When silicon-site aluminum in alpha-quartz silicon dioxide (space group P3₂21, No. 154) (charge +1, spin 1, about C2 symmetry, nucleus: O with 2 Si at 1.59 to 1.64 Å, 2.55 Å from the atom with the most spin, mean of 2 alike) is calculated with HSE06 hybrid DFT (remark: HSE06, which gave the structure, may spread the hole too far), the p-orbital spin population in the atom's PAW sphere is 0.058 electrons.
When hafnium-site iron in baddeleyite-type hafnium dioxide (charge +1, spin 5/2, about C1 symmetry, nucleus: O with 1 Fe at 1.87 Å and 2 Hf at 2.09 to 2.10 Å, 1.87 Å from the atom with the most spin) is calculated with HSE06 hybrid DFT, the p-orbital spin population in the atom's PAW sphere is -0.027 electrons.
When an aluminum monovacancy in corundum (aluminium oxide) (charge -1, spin 1, about C1 symmetry, nucleus: O with 3 Al at 1.76 to 1.86 Å, 2.82 Å from the atom with the most spin) is calculated with HSE06 hybrid DFT, the p-orbital spin population in the atom's PAW sphere is 0.019 electrons.